Relaxed structures from a DFT study of SiHCl3 adsorbed on Si-terminated NbSi2(10-12) precovered with 6.5 Br per nm²

They can include metastable forms and reference structures, such as a clean host or a free molecule. Learned potentials proposed many of the starting structures, and made any amorphous part.

A slab (Br10Cl3HNb27Si61), relaxed in rev-vdW-DF2 with the first 45 atoms held:
102
Lattice="14.3393 0 0 -4.658 10.7008 0 0 0 27.5" pbc="T T F"
Si 10.837 1.617 6
Si 6.56 2.243 6.037
Si -0.275 5.184 6
Si 9.787 5.81 6.037
Si 2.952 8.751 6
Si -1.325 9.377 6.037
Si 13.782 0.504 6.487
Si 2.67 4.071 6.487
Si 5.897 7.638 6.487
Nb 8.364 0.541 6.881
Si 4.105 1.081 6.863
Nb 11.592 4.108 6.881
Si 7.332 4.648 6.863
Nb 0.479 7.674 6.881
Si 10.559 8.215 6.863
Nb 0.284 2.986 7.313
Nb 3.511 6.553 7.313
Nb 6.738 10.12 7.313
Nb 1.702 0.082 7.744
Nb 4.929 3.648 7.744
Nb 8.156 7.215 7.744
Si 9.119 3.031 7.763
Si -1.993 6.598 7.763
Si 1.234 10.165 7.763
Si 12.238 1.901 8.138
Si 1.126 5.468 8.138
Si 4.353 9.035 8.138
Si 6.803 2.023 8.588
Si 2.526 2.649 8.626
Si 10.03 5.59 8.588
Si 5.753 6.216 8.626
Si -1.082 9.157 8.588
Si 8.981 9.783 8.626
Si 9.748 0.911 9.076
Si -1.364 4.478 9.076
Si 1.863 8.045 9.076
Nb 4.331 0.947 9.47
Si 0.071 1.487 9.451
Nb 7.558 4.514 9.47
Si 3.298 5.054 9.451
Nb 10.785 8.081 9.47
Si 6.525 8.621 9.451
Nb 10.589 3.393 9.901
Nb -0.523 6.96 9.901
Nb 2.704 10.526 9.901
Nb 12.008 0.492 10.272
Si 5.077 3.423 10.327
Nb 0.898 4.078 10.34
Si 8.323 7.003 10.323
Nb 4.13 7.629 10.29
Si -2.803 10.583 10.349
Si 8.207 2.3 10.708
Si 11.389 5.874 10.685
Si 0.336 9.411 10.718
Si 1.757 6.682 11.116
Si 4.957 10.203 11.139
Si 12.847 3.07 11.198
Si 5.96 5.985 11.205
Si 9.17 9.568 11.24
Si 2.673 2.421 11.269
Si 8.933 4.895 11.744
Si 5.739 1.317 11.753
Si -2.143 8.454 11.772
Nb 0.237 1.381 12.036
Nb 3.569 4.994 11.963
Si -0.821 5.409 12.011
Nb 6.736 8.523 11.985
Si 2.607 8.988 12.103
Si 10.426 1.833 12.158
Nb 3.388 0.185 12.44
Nb 6.571 3.786 12.426
Nb 9.803 7.36 12.435
Nb 8.005 0.785 12.847
Nb 11.163 4.383 12.822
Si 12.207 0.203 12.869
Si 4.449 7.517 12.881
Nb 0.169 7.857 12.866
Si 1.268 4.908 12.975
Si 4.232 2.77 13.101
Si 7.43 6.344 13.13
Si -3.642 9.914 13.145
Si 8.85 3.118 13.506
Si -2.224 6.658 13.509
Si 1.049 10.185 13.479
Si 12.485 2.38 13.823
Si 5.252 9.909 13.752
Si 2.411 6.822 13.946
Br 0.682 2.97 14.357
Br 6.411 5.154 14.9
Br 9.772 8.665 14.936
Br 3.576 1.447 14.968
Br 6.906 0.259 15.348
Br 9.903 4.227 15.296
Br -0.996 7.45 15.343
Br 5.608 9.212 15.914
Br 12.355 1.633 16.015
Br 2.746 6.339 16.142
H 9.302 1.457 16.859
Cl 7.204 3.09 18.018
Si 8.788 1.796 18.198
Cl 8.156 0.098 19.145
Cl 10.26 2.694 19.295

A slab (Br10Cl3HNb27Si61), relaxed in rev-vdW-DF2 with the first 45 atoms held:
102
Lattice="14.3393 0 0 -4.658 10.7008 0 0 0 27.5" pbc="T T F"
Si 10.837 1.617 6
Si 6.56 2.243 6.037
Si -0.275 5.184 6
Si 9.787 5.81 6.037
Si 2.952 8.751 6
Si -1.325 9.377 6.037
Si 13.782 0.504 6.487
Si 2.67 4.071 6.487
Si 5.897 7.638 6.487
Nb 8.364 0.541 6.881
Si 4.105 1.081 6.863
Nb 11.592 4.108 6.881
Si 7.332 4.648 6.863
Nb 0.479 7.674 6.881
Si 10.559 8.215 6.863
Nb 0.284 2.986 7.313
Nb 3.511 6.553 7.313
Nb 6.738 10.12 7.313
Nb 1.702 0.082 7.744
Nb 4.929 3.648 7.744
Nb 8.156 7.215 7.744
Si 9.119 3.031 7.763
Si -1.993 6.598 7.763
Si 1.234 10.165 7.763
Si 12.238 1.901 8.138
Si 1.126 5.468 8.138
Si 4.353 9.035 8.138
Si 6.803 2.023 8.588
Si 2.526 2.649 8.626
Si 10.03 5.59 8.588
Si 5.753 6.216 8.626
Si -1.082 9.157 8.588
Si 8.981 9.783 8.626
Si 9.748 0.911 9.076
Si -1.364 4.478 9.076
Si 1.863 8.045 9.076
Nb 4.331 0.947 9.47
Si 0.071 1.487 9.451
Nb 7.558 4.514 9.47
Si 3.298 5.054 9.451
Nb 10.785 8.081 9.47
Si 6.525 8.621 9.451
Nb 10.589 3.393 9.901
Nb -0.523 6.96 9.901
Nb 2.704 10.526 9.901
Nb 12.008 0.492 10.272
Si 5.078 3.423 10.324
Nb 0.898 4.079 10.34
Si 8.323 7.003 10.324
Nb 4.13 7.629 10.29
Si -2.803 10.583 10.35
Si 8.208 2.3 10.705
Si 11.389 5.874 10.686
Si 0.337 9.411 10.72
Si 1.756 6.684 11.118
Si 4.958 10.202 11.137
Si 12.847 3.07 11.2
Si 5.96 5.986 11.205
Si 9.171 9.567 11.241
Si 2.672 2.42 11.267
Si 8.934 4.895 11.742
Si 5.74 1.316 11.751
Si -2.143 8.454 11.774
Nb 0.237 1.38 12.035
Nb 3.569 4.994 11.962
Si -0.821 5.41 12.013
Nb 6.736 8.522 11.986
Si 2.606 8.991 12.105
Si 10.426 1.832 12.158
Nb 3.391 0.184 12.439
Nb 6.572 3.786 12.422
Nb 9.803 7.359 12.436
Nb 8.007 0.788 12.842
Nb 11.163 4.383 12.825
Si 12.206 0.201 12.87
Si 4.447 7.517 12.882
Nb 0.17 7.862 12.871
Si 1.268 4.908 12.973
Si 4.236 2.772 13.093
Si 7.429 6.341 13.13
Si -3.639 9.915 13.148
Si 8.85 3.118 13.5
Si -2.225 6.658 13.512
Si 1.057 10.191 13.492
Si 12.477 2.375 13.826
Si 5.249 9.908 13.751
Si 2.41 6.816 13.949
Br 0.685 2.957 14.349
Br 6.405 5.144 14.903
Br 9.766 8.664 14.935
Br 3.587 1.451 14.951
Br 9.894 4.202 15.3
Br -1 7.457 15.348
Br 6.923 0.294 15.354
Br 5.595 9.222 15.914
Br 12.332 1.631 16.018
Br 2.741 6.292 16.141
H 0.738 3.217 17.463
Cl 1.411 0.401 17.682
Si 1.503 2.334 18.362
Cl 3.461 2.937 18.403
Cl 0.721 2.417 20.245

A slab (Br10Cl3HNb27Si61), relaxed in rev-vdW-DF2 with the first 45 atoms held:
102
Lattice="14.3393 0 0 -4.658 10.7008 0 0 0 27.5" pbc="T T F"
Si 10.837 1.617 6
Si 6.56 2.243 6.037
Si -0.275 5.184 6
Si 9.787 5.81 6.037
Si 2.952 8.751 6
Si -1.325 9.377 6.037
Si 13.782 0.504 6.487
Si 2.67 4.071 6.487
Si 5.897 7.638 6.487
Nb 8.364 0.541 6.881
Si 4.105 1.081 6.863
Nb 11.592 4.108 6.881
Si 7.332 4.648 6.863
Nb 0.479 7.674 6.881
Si 10.559 8.215 6.863
Nb 0.284 2.986 7.313
Nb 3.511 6.553 7.313
Nb 6.738 10.12 7.313
Nb 1.702 0.082 7.744
Nb 4.929 3.648 7.744
Nb 8.156 7.215 7.744
Si 9.119 3.031 7.763
Si -1.993 6.598 7.763
Si 1.234 10.165 7.763
Si 12.238 1.901 8.138
Si 1.126 5.468 8.138
Si 4.353 9.035 8.138
Si 6.803 2.023 8.588
Si 2.526 2.649 8.626
Si 10.03 5.59 8.588
Si 5.753 6.216 8.626
Si -1.082 9.157 8.588
Si 8.981 9.783 8.626
Si 9.748 0.911 9.076
Si -1.364 4.478 9.076
Si 1.863 8.045 9.076
Nb 4.331 0.947 9.47
Si 0.071 1.487 9.451
Nb 7.558 4.514 9.47
Si 3.298 5.054 9.451
Nb 10.785 8.081 9.47
Si 6.525 8.621 9.451
Nb 10.589 3.393 9.901
Nb -0.523 6.96 9.901
Nb 2.704 10.526 9.901
Nb 12.008 0.492 10.272
Si 5.077 3.423 10.326
Nb 0.898 4.078 10.34
Si 8.323 7.003 10.323
Nb 4.13 7.629 10.29
Si -2.803 10.584 10.349
Si 8.207 2.3 10.708
Si 11.389 5.874 10.685
Si 0.336 9.411 10.718
Si 1.757 6.682 11.116
Si 4.957 10.203 11.139
Si 12.847 3.07 11.198
Si 5.96 5.985 11.205
Si 9.17 9.568 11.24
Si 2.673 2.421 11.269
Si 8.932 4.895 11.743
Si 5.739 1.317 11.753
Si -2.143 8.454 11.772
Nb 0.237 1.381 12.036
Nb 3.569 4.994 11.963
Si -0.821 5.409 12.011
Nb 6.736 8.524 11.985
Si 2.607 8.988 12.103
Si 10.426 1.834 12.158
Nb 3.388 0.185 12.44
Nb 6.571 3.786 12.426
Nb 9.803 7.36 12.435
Nb 8.005 0.785 12.847
Nb 11.163 4.384 12.822
Si 12.207 0.203 12.87
Si 4.448 7.518 12.881
Nb 0.169 7.857 12.866
Si 1.268 4.906 12.975
Si 4.232 2.77 13.101
Si 7.43 6.345 13.129
Si -3.642 9.914 13.145
Si 8.85 3.119 13.506
Si -2.224 6.658 13.509
Si 1.049 10.185 13.479
Si 12.484 2.38 13.824
Si 5.252 9.91 13.752
Si 2.411 6.821 13.946
Br 0.682 2.969 14.358
Br 6.411 5.155 14.9
Br 9.772 8.665 14.936
Br 3.577 1.446 14.969
Br 6.906 0.254 15.348
Br 9.902 4.231 15.294
Br -0.996 7.449 15.343
Br 5.605 9.217 15.916
Br 12.352 1.635 16.016
Br 2.746 6.338 16.142
H 9.289 1.492 16.85
Cl 7.104 3.038 17.971
Si 8.777 1.866 18.18
Cl 8.284 0.178 19.223
Cl 10.201 2.922 19.198

A slab (Br10Cl3HNb27Si61), relaxed in rev-vdW-DF2 with the first 45 atoms held:
102
Lattice="14.3393 0 0 -4.658 10.7008 0 0 0 27.5" pbc="T T F"
Si 10.837 1.617 6
Si 6.56 2.243 6.037
Si -0.275 5.184 6
Si 9.787 5.81 6.037
Si 2.952 8.751 6
Si -1.325 9.377 6.037
Si 13.782 0.504 6.487
Si 2.67 4.071 6.487
Si 5.897 7.638 6.487
Nb 8.364 0.541 6.881
Si 4.105 1.081 6.863
Nb 11.592 4.108 6.881
Si 7.332 4.648 6.863
Nb 0.479 7.674 6.881
Si 10.559 8.215 6.863
Nb 0.284 2.986 7.313
Nb 3.511 6.553 7.313
Nb 6.738 10.12 7.313
Nb 1.702 0.082 7.744
Nb 4.929 3.648 7.744
Nb 8.156 7.215 7.744
Si 9.119 3.031 7.763
Si -1.993 6.598 7.763
Si 1.234 10.165 7.763
Si 12.238 1.901 8.138
Si 1.126 5.468 8.138
Si 4.353 9.035 8.138
Si 6.803 2.023 8.588
Si 2.526 2.649 8.626
Si 10.03 5.59 8.588
Si 5.753 6.216 8.626
Si -1.082 9.157 8.588
Si 8.981 9.783 8.626
Si 9.748 0.911 9.076
Si -1.364 4.478 9.076
Si 1.863 8.045 9.076
Nb 4.331 0.947 9.47
Si 0.071 1.487 9.451
Nb 7.558 4.514 9.47
Si 3.298 5.054 9.451
Nb 10.785 8.081 9.47
Si 6.525 8.621 9.451
Nb 10.589 3.393 9.901
Nb -0.523 6.96 9.901
Nb 2.704 10.526 9.901
Nb 12.008 0.493 10.272
Si 5.077 3.423 10.327
Nb 0.898 4.078 10.341
Si 8.323 7.003 10.323
Nb 4.13 7.628 10.29
Si -2.803 10.584 10.349
Si 8.207 2.301 10.705
Si 11.389 5.874 10.686
Si 0.337 9.411 10.717
Si 1.757 6.681 11.117
Si 4.958 10.202 11.136
Si 12.847 3.07 11.2
Si 5.96 5.985 11.206
Si 9.17 9.568 11.24
Si 2.673 2.42 11.27
Si 8.933 4.894 11.744
Si 5.738 1.317 11.753
Si -2.143 8.454 11.771
Nb 0.237 1.381 12.036
Nb 3.568 4.993 11.966
Si -0.821 5.409 12.013
Nb 6.736 8.523 11.986
Si 2.606 8.989 12.103
Si 10.426 1.833 12.158
Nb 3.39 0.183 12.439
Nb 6.571 3.785 12.426
Nb 9.803 7.36 12.434
Nb 8.006 0.786 12.84
Nb 11.162 4.383 12.824
Si 12.207 0.203 12.87
Si 4.449 7.518 12.881
Nb 0.168 7.862 12.865
Si 1.267 4.905 12.978
Si 4.232 2.769 13.103
Si 7.432 6.344 13.13
Si -3.641 9.913 13.143
Si 8.85 3.116 13.503
Si -2.225 6.658 13.509
Si 1.054 10.188 13.485
Si 12.48 2.378 13.828
Si 5.25 9.911 13.75
Si 2.408 6.826 13.939
Br 0.68 2.966 14.362
Br 6.42 5.154 14.904
Br 9.771 8.667 14.937
Br 3.57 1.43 14.963
Br 6.922 0.281 15.339
Br 9.901 4.207 15.298
Br -0.997 7.458 15.343
Br 5.589 9.23 15.918
Br 12.335 1.629 16.017
Br 2.727 6.368 16.147
Cl 4.735 3.676 17.821
Cl 7.87 2.553 18.081
Cl 5.296 0.507 18.705
Si 5.982 2.429 18.858
H 6.008 2.827 20.278
